With PBEsol, we obtain for the (100) surface of CoNiCu [Imm2] (4.9 Å film) a mean NN distance of 2.355 Å, a slab thickness between the outermost nuclei of 3.790 Å and a shortest interatomic contact of 2.292 Å.
Calculations on substitutional P on the S site in a sheet of MoS<sub>2</sub> (molybdenum disulfide) (1 in 24) with PBEsol (remark: doubtful) yield an electron affinity χ of 5.82 eV.
As measured, GaSe (phase not stated) has an electron affinity of 3.35 eV. With PBEsol+D3(BJ), we obtain for a 2D sheet of β-gallium selenide (2 layers) an electron affinity χ of 3.83 eV.
Calculations on a 2D sheet of rhombohedral Zr<sub>2</sub>HfSe<sub>6</sub> [R-3, no. 148] (3 layers) with HSE06@PBE yield an electron affinity χ of 4.73 eV.